First-principles data

compound & space group & method & remark & mixing energy relative to CdZnSn₂O₆ and CdZnGe₂O₆ in the R3 structure [meV/atom] \\
\hline
Cd2Zn2Sn3GeO12 & R3 & SCAN & doubtful: it includes the strain energy of another functional's geometry & 9.817 \\